{"compound": "tetragonal CaGeN2(001) grown on cubic MgAl2O4(100)", "method": "r2SCAN+rVV10", "shortest distance across [Å]": 1.85}